When Ba4SiGe3N8 (P-4, #81) is calculated with DFT (PBEsol), the photon energy at which the absorption coefficient reaches 10 μm⁻¹ is 3.244 eV, the reflectance R at λ = 589 nm is 22.01 %, the index of refraction at 589 nm is 2.767, the k (589 nm) is 0.000, the index of refraction at 193 nm is 2.282 and the k (193 nm) is 1.649.
We ran r2SCAN meta-GGA on Ca6SnSiO2 (P4/mmm) and found that its photon energy at which the absorption coefficient reaches 10 μm⁻¹ is 0.456 eV, its reflectance R at λ = 589 nm is 28.18 %, its index of refraction at 589 nm is 2.999, its k (589 nm) is 0.844, its index of refraction at 193 nm is 1.089 and its k (193 nm) is 1.627.
We ran mBJ on Ge2Mg2SeS2Te (Cm, #8) and found that its photon energy at which the absorption coefficient reaches 10 μm⁻¹ is 1.959 eV, its reflectance R at λ = 589 nm is 43.42 %, its index of refraction at 589 nm is 4.691, its k (589 nm) is 0.881, its index of refraction at 193 nm is 1.726 and its k (193 nm) is 1.927.
We ran r2SCAN meta-GGA on barium orthothiophosphate (P-3m1, #164) and found that its photon energy at which the absorption coefficient reaches 10 μm⁻¹ is 3.788 eV, its reflectance R at λ = 589 nm is 17.03 %, its index of refraction at 589 nm is 2.405, its k (589 nm) is 0.000, its index of refraction at 193 nm is 2.288 and its k (193 nm) is 1.703.
When Ag2ZnCoTeO6 (C2, #5) is calculated with r2SCAN meta-GGA, the photon energy at which the absorption coefficient reaches 10 μm⁻¹ is 3.685 eV, the reflectance R at λ = 589 nm is 13.92 %, the index of refraction at 589 nm is 2.187, the k (589 nm) is 0.074, the index of refraction at 193 nm is 1.720 and the k (193 nm) is 1.052.
When Ga4TeSeS2 (Cm, #8) is calculated with rev-vdW-DF2, the photon energy at which the absorption coefficient reaches 10 μm⁻¹ is 2.533 eV, the reflectance R at λ = 589 nm is 30.52 %, the index of refraction at 589 nm is 3.458, the k (589 nm) is 0.185, the index of refraction at 193 nm is 1.543 and the k (193 nm) is 2.305.
We ran DFT (PBEsol) on Cd2HgS3 (Imm2, #44) and found that its photon energy at which the absorption coefficient reaches 10 μm⁻¹ is 2.173 eV, its reflectance R at λ = 589 nm is 24.52 %, its index of refraction at 589 nm is 2.888, its k (589 nm) is 0.434, its index of refraction at 193 nm is 2.020 and its k (193 nm) is 1.528.
When Th2Tl2Au2SeS5 (Amm2, #38) is calculated with PBE0, the photon energy at which the absorption coefficient reaches 10 μm⁻¹ is 3.604 eV, the reflectance R at λ = 589 nm is 24.09 %, the index of refraction at 589 nm is 2.928, the k (589 nm) is 0.000, the index of refraction at 193 nm is 2.406 and the k (193 nm) is 2.138.
When AgGaP2Se5S (P1, #1) is calculated with rev-vdW-DF2, the photon energy at which the absorption coefficient reaches 10 μm⁻¹ is 1.802 eV, the reflectance R at λ = 589 nm is 38.42 %, the index of refraction at 589 nm is 3.941, the k (589 nm) is 1.088, the index of refraction at 193 nm is 2.063 and the k (193 nm) is 2.497.
When CsNaGeF6 (C2) is calculated with HSE06 hybrid DFT, the photon energy at which the absorption coefficient reaches 10 μm⁻¹ is 9.289 eV, the reflectance R at λ = 589 nm is 2.195 %, the index of refraction at 589 nm is 1.348, the k (589 nm) is 0.000, the index of refraction at 193 nm is 1.410 and the k (193 nm) is 0.000.
When BiSb7O14 (P1, #1) is calculated with r2SCAN meta-GGA, the photon energy at which the absorption coefficient reaches 10 μm⁻¹ is 3.427 eV, the reflectance R at λ = 589 nm is 16.38 %, the index of refraction at 589 nm is 2.360, the k (589 nm) is 0.000, the index of refraction at 193 nm is 2.191 and the k (193 nm) is 1.260.
When ZnCdSe2 (Pmn21, #31) is calculated with DFT (PBEsol), the photon energy at which the absorption coefficient reaches 10 μm⁻¹ is 2.469 eV, the index of refraction at 193 nm is 2.075 and the k (193 nm) is 2.086.
We ran HSE06+D3(BJ) on Al3GaTeSeS2 (Cm, #8) and found that its photon energy at which the absorption coefficient reaches 10 μm⁻¹ is 3.305 eV, its reflectance R at λ = 589 nm is 21.79 %, its index of refraction at 589 nm is 2.751, its k (589 nm) is 0.011, its index of refraction at 193 nm is 2.478 and its k (193 nm) is 2.365.
Measurements on TeO2 (paratellurite, P41212) find a refractive index of 2.41 (single crystal). We ran GW (G₀W₀@r²SCAN) on tellurium dioxide (Pmc21, #26) and found that its photon energy at which the absorption coefficient reaches 10 μm⁻¹ is 5.016 eV, its reflectance R at λ = 589 nm is 13.44 %, its index of refraction at 589 nm is 2.157, its k (589 nm) is 0.000, its index of refraction at 193 nm is 2.646 and its k (193 nm) is 1.350.
When MgBe3Ge4P8 (C2) is calculated with mBJ, the photon energy at which the absorption coefficient reaches 10 μm⁻¹ is 3.073 eV, the reflectance R at λ = 589 nm is 27.59 %, the index of refraction at 589 nm is 3.213, the k (589 nm) is 0.004, the index of refraction at 193 nm is 1.962 and the k (193 nm) is 2.730.
We ran B3LYP on Sr2Y2Cu2SeSTe4 (Amm2, #38) and found that its photon energy at which the absorption coefficient reaches 10 μm⁻¹ is 3.353 eV, its reflectance R at λ = 589 nm is 24.09 %, its index of refraction at 589 nm is 2.928, its k (589 nm) is 0.003, its index of refraction at 193 nm is 2.312 and its k (193 nm) is 1.940.